DFT results

Task: estimate the HSE06 hybrid DFT result for wurtzite AlP (P63mc).
Answer: theoretical largest gap near EF 2.765 eV and theoretical occupied-unoccupied gap 2.765 eV
As measured, AlP (phase not stated) has a band gap of 2.45 eV (approximate).

Q: What does PET-OMat-S (machine-learned potential) give for Fe_{Si} in TaSiC2 (P63mc) (site fraction 1/8)?
A: The energy of substitution is 1.45 eV.

Task: estimate the r2SCAN meta-GGA result for Ga substituting for Sn (next to 2 C) in Sn2Si2CGe3 (Pmm2) (25% Ga).
Answer: DOS near EF (about ±0.4 eV) 0.139 states/eV per atom

Q: What does r2SCAN meta-GGA give for Ga6NP2As3 (Cm)?
A: The cell length a is 14.20 Å, the lattice parameter b is 3.820 Å, the c-axis lattice parameter is 9.085 Å, the density is 5.042 g/cm^3, the mean nearest-neighbour (NN) spacing is 2.250 Å and the conventional-cell β is 106.0 °.

Q: What does DFT (PBEsol) give for Al8C4SO3 (R3m) (remark: doubtful)?
A: The density is 2.744 g/cm^3, the c-axis lattice parameter is 16.89 Å, the O–neighbour distance averaged over the 4 closest atoms is 2.136 Å and the S–neighbour distance averaged over the 4 closest atoms is 2.295 Å.

Q: What does DFT-LDA give for the (110) surface plane of B2 ScRu (Pm-3m) (4.5 Å thin film) (remark: doubtful: it includes the strain energy of another functional's geometry)?
A: The specific surface energy is 2.16 J/m².

Q: What does DFT (PBE) give for the (110) surface plane of double perovskite Ba2ZnMoO6 (11.6 Å thin film)?
A: The EA is 3.48 eV.

Q: What does PBE+D3(BJ) give for a neutral Hg vacancy (site 3 of 6) in Hg6Se5Te (P3m1) (36-atom cell) (remark: doubtful)?
A: The total spin moment ms of the cell is 0.192 Bohr magnetons and the maximum spin magnetic moment on a single atom is 0.032 Bohr magnetons.

Q: What does PBE+D3(BJ) give for neutral V_{Al} (next to 4 As) in Al3As2Sb (P3m1) (24-site supercell, all Δμ = 0 relative to the elemental phases) (remark: doubtful)?
A: The defect formation enthalpy ΔHf is 3.27 eV.

Task: estimate the PET-OMat-S (machine-learned potential) result for Sc2AlBP4 (Cm).
Answer: E_f -0.51 eV atom⁻¹

Task: estimate the AM05 result for a neutral Ti vacancy in Ti3Zn3N (Fd-3m) (28-atom cell, from the pure elements) (remark: doubtful: it includes the strain energy of another functional's geometry).
Answer: defect formation enthalpy ΔHf 3.51 eV

Task: estimate the DFT-LDA result for the (11-20) surface of TaNbC2 (P-6m2) (5.5 Å film) (remark: doubtful: it includes the strain energy of another functional's geometry).
Answer: specific surface energy 2.49 J/m²

Q: What does DFT (PBE) give for HfTi3Si8 (Amm2)?
A: The cell length a is 7.196 Å, the lattice parameter b is 3.585 Å and the c-axis lattice parameter is 13.84 Å.

Task: estimate the PET-OMat-S (machine-learned potential) result for Si3C5 (P-43m).
Answer: transverse sound velocity vt of the polycrystalline aggregate 7.964 km/s and Debye temperature derived from elastic moduli 1240 K

Task: estimate the DFT (PBEsol) result for the (001) surface plane of Al2Cu (P2/m) (6.6 Å thin film).
Answer: DOS near EF (about ±0.2 eV) 0.503 states/eV per atom

Q: What does DFT (PBE) give for neutral V_{Ge} (site 2 of 6) in Ge3C (P3m1) (supercell size: 32 atoms)?
A: The average nearest-neighbor outward relaxation at the defect site is -0.469 Å and the largest host-atom relaxation distance is 0.524 Å.

Task: estimate the DFT (PBE) result for the (110) surface of B2 ScAg (Pm-3m) (14.6 Å film).
Answer: DOS near EF (about ±0.2 eV) 1.049 states/eV per atom

Q: What does SevenNet-l3i5 (machine-learned potential) give for the (101) surface of Ca3Cu2O4Cl2 (I4/mmm) (7.6 Å film)?
A: The specific surface energy is 0.71 J/m².

Task: estimate the PBE+D3 result for the (11-20) surface plane of AlN (aluminium nitride) (6.3 Å thin film).
Answer: theoretical minimum direct band gap 2.840 eV
Measurements on bulk AlN (wurtzite, P63mc) find a band gap of 6.28 eV (300 K).

Q: What does RPBE give for a sheet of FePTe3 (C2/m) (N = 2 layers) (remark: doubtful)?
A: The DOS near EF (about ±0.2 eV) is 0.694 states/eV per atom.

Q: What does DFT (PBEsol) give for Ni_{Pt} in PtHg4 (Im-3m) (site fraction 1/5)?
A: The energy of substitution is 0.52 eV.

Task: estimate the DFT (PBEsol) result for the (11-20) surface plane of ordered In0.5Ga0.5Sb (P3m1) (6.7 Å thin film).
Answer: EA 4.46 eV

Q: What does PET-MAD-S 1.6+D3(BJ) (machine-learned potential) give for YGaAlN3 (Cc)?
A: The E_f is -1.40 eV atom⁻¹.

Q: What does DFT (PBEsol) give for Al_{Ni} in NiO (nickelous oxide) (Fm-3m) (doped with 25% aluminum) (remark: not the ground state)?
A: The cell length a is 4.108 Å, the doped-site bond distance d_avg, averaged over the 6 nearest neighbours is 2.054 Å and the change in average atomic volume is 0.830 %.